| Compound | System | Functional | Remark | Quadrupole coupling C_Q of ¹⁷O [MHz] |
|---|---|---|---|---|
| InGaZnO₄ with an amorphous structure | O atom (bonded to 1 In, 2 Ga and 1 Zn at 1.90 to 2.32 Å), quenched, defect-free, sample ID 4 | r2SCAN with semicore states | such values missed their lab check; a learned potential made the glass | 2.99 |